perovskite SrHfO3 with 1 Si for Hf in 8 formula units, stress-free, space group R-3, pseudocubic axes a ≤ b ≤ c by PBEsol on r²SCAN+rVV10 geometries (remark: not checked against measurements) => average Born effective charge of Si along the a axis 4.65 e, average Z*bb(Si) 4.65 e, mean silicon Born dynamical charge along c 4.65 e, average Born effective charge of O along the a axis -2.69 e, average Z*bb(O) -2.69 e, mean oxygen Born dynamical charge along c -2.69 e